Computed values

HSE06 run on Si on Hf's site near the interface of monoclinic HfO2(001) on amorphous SiO2, 0.4 Å into the monoclinic HfO2 from interface 2, at a site bonded to 7 O (remark: one site in one model; involves a charge at which the stack's own anions bond to each other; this method missed its lab check; includes rebonding) finished: mass-weighted distortion ΔQ (+2/0) = 9.8 amu^½ Å
DD-r2SCAN run on zinc blende GaAs (F-43m), Fe interstitial (Fe_i), net spin 4 μB at charge +2 and 3 μB at charge +1, in a metastable form at charge +2 (remark: one charge would lose its carrier to a band) finished: total mass-weighted distortion ΔQ (+2/+1) = 2.42 amu^½ Å, largest atom displacement on changing charge state, +2/+1 = 0.17 Å